Computed values

crystal & space group & case & functional & remark & result \\
\hline
radium cadmium phosphide (RaCd2P2) & I4/mmm, #139 & - & r²SCAN & - & harmonic average of the effective mass of holes over crystal directions 0.205 m_e \\
MgMnAu2 intermetallic & P4/mmm, #123 & (110) facet, film thickness 9.1 Å & HSE & - & net spin moment 1.16 μB/atom \\
MgPt3O8 & R-3m & - & DFT-LDA & - & E_form -1.04 eV atom⁻¹ \\
MgScRhIn3 intermetallic & Pmma, #51 & substitutional Hf impurity at the Sc site, substitution level 1/4 & r2SCAN+SOC & doubtful: it includes the strain energy of another functional's geometry & ΔE_sub 1.23 eV \\